DFT results

Task: estimate the DFT-PBE result for InHg (space group P4/mmm, #123).
Answer: heat of formation -0.01 eV/atom

Q: What does HSE06+D3 give for BaSbO2Cl (space group Cmcm, #63)?
A: The heat of formation is -2.28 eV/atom.

Task: estimate the DFT (r2SCAN) result for SnF3 (space group I4/mmm, #139).
Answer: heat of formation -2.48 eV/atom

Task: estimate the r2SCAN+rVV10 result for InCa2S3 (space group I4/mmm, #139).
Answer: heat of formation -1.82 eV/atom

Task: estimate the hybrid DFT (HSE06) result for Li4CN2F2 (space group C2/m, #12).
Answer: heat of formation -1.71 eV/atom

Task: estimate the DFT (r2SCAN) result for BeP2O4F4 (space group C2/c, #15).
Answer: heat of formation -2.75 eV/atom

Q: What does vdW-DF3-opt2 give for Nb2NaTe4 (space group P3m1, #156)?
A: The heat of formation is -0.52 eV/atom.

Q: What does r2SCAN+rVV10 give for MgYb3 (space group Pm-3m, #221)?
A: The heat of formation is -0.03 eV/atom.

Q: What does optB86b-vdW give for CaSeO2 (space group P1, #1)?
A: The heat of formation is -1.98 eV/atom.

Task: estimate the r2SCAN+rVV10 result for HgY4Cl12 (space group C2/m, #12).
Answer: heat of formation -2.49 eV/atom

Q: What does DFT (r2SCAN) give for Na2AgSn (space group R3m)?
A: The heat of formation is -0.16 eV/atom.

Q: What does DFT (r2SCAN) give for PmNbO4 (space group C2/c)?
A: The heat of formation is -3.42 eV/atom.

Q: What does DFT (r2SCAN) give for GaMn3B (space group Pm-3m, #221)?
A: The heat of formation is -0.14 eV/atom.

Q: What does DFT (r2SCAN) give for Ga2Cd3Sr (space group P6/mmm, #191)?
A: The heat of formation is -0.20 eV/atom.

Task: estimate the r2SCAN+rVV10 result for BaSbO2I (space group Cmcm, #63).
Answer: heat of formation -2.11 eV/atom

Task: estimate the DFT (r2SCAN) result for Ti2BiNaO6 (space group Pmm2, #25).
Answer: heat of formation -2.65 eV/atom

Task: estimate the DFT-PBE result for SrNiPbSn3 (space group Cmcm).
Answer: heat of formation -0.32 eV/atom

Task: estimate the hybrid DFT (HSE06) result for AlNaSe2 (space group I-42d, #122).
Answer: heat of formation -1.19 eV/atom

Task: estimate the r2SCAN+D4 result for NbSeCl (space group P-3m1).
Answer: heat of formation -1.31 eV/atom

Task: estimate the r2SCAN+rVV10 result for BiNaCs2Br6 (space group I4/m, #87).
Answer: heat of formation -1.56 eV/atom

Task: estimate the DFT (r2SCAN) result for CaCo2PtO6 (space group Cmmm).
Answer: heat of formation -1.48 eV/atom

Q: What does DFT (LDA) give for PbI2 (space group P-3m1, #164)?
A: The heat of formation is -0.59 eV/atom.
Experimentally, PbI2 (P-3m1) has a formation enthalpy of -175 kJ/mol, or -0.605 eV/atom (CdI2 type).

Task: estimate the r2SCAN+rVV10 result for La2O6S (space group C2/c, #15).
Answer: heat of formation -3.02 eV/atom

Q: What does DFT (r2SCAN) give for Ag2TcSc3 (space group P4/mmm, #123)?
A: The heat of formation is -0.28 eV/atom.